## Co2FeB2 (P4/mbm), on the lattice of W2FeB2
GGA-PBEsol results
density of electronic states g(E) within roughly 0.2 eV on either side of the Fermi level: 1.111 states/eV per atom
degree of spin polarisation around E_F: -56.61 %
maximum atom-resolved spin moment: 2.533 Bohr magnetons
orbital moment m_orb of the most strongly magnetic element: 0.064 Bohr magnetons

## monoclinic TiNbGe2Si2 (C2, monoclinic), -1.6% uniaxial strain parallel to [010]
GGA-PBEsol results
density of electronic states g(E) within roughly 0.2 eV on either side of the Fermi level: 0.276 states/eV per atom
strain-induced change in total energy: 3.754 meV per atom
longitudinal stress in uniaxial tension (+) or compression (−): -4.861 GPa